Calculated properties

| Crystal | Space group | System | Functional | Result |
|---|---|---|---|---|
| Al2AsSb | Cm | - | r2SCAN meta-GGA | unit-cell edge length a 7.802 Å; lattice constant b 25.15 Å; c 3.895 Å |
| TiSrF$_{6}$ | R-3m | - | HSE06 hybrid DFT | unit-cell edge length a 7.208 Å; c 7.048 Å; calculated density 3.920 g/cm³; average nearest-neighbor distance ⟨d$_{NN}$⟩ 1.964 Å; average bond length from Sr to its 12 closest atoms 2.748 Å |
| Cr$_{4}$Nb$_{4}$CN$_{3}$ | Amm2 | N-site O (O$_\text{N}$) (site 2 of 2), 1/6 substitution | r2SCAN meta-GGA | unit-cell edge length a 3.020 Å; lattice constant b 6.053 Å; c 14.74 Å; avg. dopant–NN distance (6 neighbors) 2.219 Å; lattice volume change on a per-atom basis 0.169 % |
| ordered SnS$_{1.5}$Se$_{0.5}$ | - | Se-site Bi (Bi$_\text{Se}$) in a sheet, 1/6 substitution | r2SCAN meta-GGA | unit-cell edge length a 7.412 Å; lattice constant b 12.92 Å; distance between the outermost atomic planes 3.791 Å; avg. dopant–NN distance (3 neighbors) 3.003 Å; relative variation of the area per atom 0.395 % |